Nb(NH₂)₃F₂ + NH₃ → Nb(NH₂)₄F + HF (gas-phase protonolysis)
functional: ωB97X-D3(BJ)
reaction entropy at 298 K and 1 bar: -3.5 J/(mol K)
zero-point contribution to the reaction enthalpy: -3.0 kJ/mol

CoSi2 (space group Fm-3m), B migration by the interstitial mechanism, at rest B takes a site of Co and pushes that atom out, at the highest saddle for diffusion in three dimensions, B next to 2 Co and 3 Si, host Si displaced off the lattice sites
functional: r2SCAN meta-GGA
shortest B-Co distance: 1.81 Å
shortest B-Si distance: 1.86 Å
distance of B from the nearest ideal Si site (a vacated one): 0.98 Å
length of B's hop: 1.23 Å